First-principles data

formula	space group	theory	result
tetragonal AlZr$_{2}$Sc	#123	r2SCAN	average QTAIM charge of Sc 1.15 e; average QTAIM charge of Zr 0.18 e; average QTAIM charge of Al -1.50 e
orthorhombic Pt$_{2}$EuCeGe$_{4}$	#38	r2SCAN	average QTAIM charge of Ce 1.58 e; average QTAIM charge of Eu 1.41 e; average QTAIM charge of Pt -1.27 e; average QTAIM charge of Ge -0.11 e
InCrTeO6	P-31c	r2SCAN+U	average QTAIM charge of In 2.08 e; average QTAIM charge of Cr 1.89 e; average QTAIM charge of Te 3.44 e; average QTAIM charge of O -1.24 e
monoclinic CrGaS$_{3}$	#15	r2SCAN	average QTAIM charge of Ga 1.34 e; average QTAIM charge of Cr 1.43 e; average QTAIM charge of S -0.92 e
tetragonal VNaK$_{2}$OF$_{5}$	#107	r2SCAN+U	average QTAIM charge of K 0.90 e; average QTAIM charge of Na 0.90 e; average QTAIM charge of V 2.28 e; average QTAIM charge of O -1.00 e; average QTAIM charge of F -0.79 e
C28H22Cd3O20P4	P-1	r2SCAN+rVV10	average QTAIM charge of Cd 1.44 e; average QTAIM charge of H 0.25 e; average QTAIM charge of C 0.12 e; average QTAIM charge of P 3.67 e; average QTAIM charge of O -1.39 e
tetragonal ordered LaRh$_{2}$Ga$_{1.5}$Al$_{0.5}$	#115	r2SCAN	average QTAIM charge of La 1.60 e; average QTAIM charge of Rh -1.32 e; average QTAIM charge of Ga 0.17 e; average QTAIM charge of Al 1.54 e
Tm2Co7B3	P6/mmm	r2SCAN	average QTAIM charge of Tm 1.58 e; average QTAIM charge of Co -0.24 e; average QTAIM charge of B -0.48 e
tetragonal Ni$_{2}$SrAsP	#107	r2SCAN	average QTAIM charge of Sr 1.42 e; average QTAIM charge of Ni 0.05 e; average QTAIM charge of As -0.72 e; average QTAIM charge of P -0.79 e
triclinic Ra$_{2}$As$_{6}$O$_{11}$	#1	r2SCAN	average QTAIM charge of Ra 1.72 e; average QTAIM charge of As 1.73 e; average QTAIM charge of O -1.26 e
triclinic AuAg$_{2}$TlF$_{8}$	#2	r2SCAN	average QTAIM charge of Tl 1.92 e; average QTAIM charge of Ag 0.88 e; average QTAIM charge of Au 1.47 e; average QTAIM charge of F -0.64 e
orthorhombic HgLaSi	#63	r2SCAN	average QTAIM charge of La 1.43 e; average QTAIM charge of Hg -0.52 e; average QTAIM charge of Si -0.90 e
monoclinic NiRe$_{2}$O$_{8}$ (nickel perrhenate)	#12	r2SCAN+U+rVV10	average QTAIM charge of Ni 1.51 e; average QTAIM charge of Re 2.97 e; average QTAIM charge of O -0.93 e
tetragonal InBiSrBaO$_{6}$	#134	r2SCAN	average QTAIM charge of Ba 1.59 e; average QTAIM charge of Sr 1.65 e; average QTAIM charge of Bi 2.59 e; average QTAIM charge of In 1.99 e; average QTAIM charge of O -1.30 e
Zr5Ge3	I4/mcm	r2SCAN	average QTAIM charge of Zr 1.05 e; average QTAIM charge of Ge -1.76 e
monoclinic ZrLaBa$_{2}$O$_{6}$	#12	r2SCAN	average QTAIM charge of Ba 1.58 e; average QTAIM charge of La 2.09 e; average QTAIM charge of Zr 2.63 e; average QTAIM charge of O -1.31 e